Calculated properties

methylated a-SiO<sub>2</sub> slab modeling SiOCH, bearing 2.8 Si-CH<sub>3</sub> groups and 1.4 OH groups per nm², reaction O-H* + Ru(PhEt)(Et-chd) → O-Ru(Et-chd)(PhEt·H)* (Ru(PhEt)(Et-chd) = (1-ethyl-1,4-cyclohexadiene)(ethylbenzene)ruthenium), 1.45 nm² supercell by rev-vdW-DF2//r2SCAN+rVV10 (remark: r2SCAN+rVV10 missed its lab check on barriers; a lower path may exist; one patch of a glass that a learned potential made; the slab may have a lower form) -> activation barrier (from the adsorbed state) 1.36 eV, transition-state energy (relative to the separated reactants) 0.58 eV